## Li2TaO3 (space group C2/m)
LDA results
remark: doubtful: the gap is so narrow that the bands may be crossed or inverted
calculated E_gap: 0.1 eV

## Ti2Co3Ge (space group P63/mmc)
HISS results
calculated E_gap: 0.0 eV

## S2Sc5 (space group C2/c), (1 1 0) facet, slab thickness = 11.0 Å
HISS results
calculated E_gap: 0.0 eV

## Fe3InPb2 (space group Cmmm)
HSE06 results
calculated E_gap: 0.0 eV

## Pt3Au (space group Pmmm), (110) surface, 9.1 Å film
HSE06 results
calculated E_gap: 0.0 eV

## Lu2MgO6Ti (space group P21/c), (0 1 0) facet, slab thickness = 11.1 Å
r2SCAN results
calculated E_gap: 3.5 eV

## CaIrP, (100) surface slab, around 8 Å in thickness, indices relative to the ordered structure's axes
r2SCAN results
calculated E_gap: 0.0 eV

## Mg4Rh2Ag3 (space group P-3m1), (10-10) surface, 7.7 Å film
HSE06 results
calculated E_gap: 0.0 eV

## Ni3Pt2Sn4 (space group P3m1), (11-20) facet, slab thickness = 8.3 Å
HSE06 results
calculated E_gap: 0.0 eV

## Al3CuRu2 (space group Pmma), (0 0 1) facet, slab thickness = 12.6 Å
HSE06 results
calculated E_gap: 0.0 eV

## AlCaGa2Mg (space group I-4m2), (1 0 0) facet, slab thickness = 8.5 Å
r2SCAN+rVV10 results
calculated E_gap: 0.0 eV

## AsLa2P (space group P4/mmm)
HSE12 results
calculated E_gap: 0.2 eV

## Cu2F6La (space group C2/m), (0 1 0) facet, slab thickness = 4.1 Å
HISS results
remark: doubtful: the cells may be in different spin or electronic states, so their differences needn't come from the stated change
calculated E_gap: 0.7 eV

## PdPtSc2, (110) surface slab, roughly 9 Å in thickness, outermost Pd sites occupied by Ni
mBEEF results
calculated E_gap: 0.0 eV

## Y4AgIn (space group P4/mmm), (110) surface, 7.5 Å film
r2SCAN results
calculated E_gap: 0.0 eV

## CaCu4Ni2 (space group I4/mmm), (1 0 1) facet, slab thickness = 3.8 Å
HSE06 results
calculated E_gap: 0.0 eV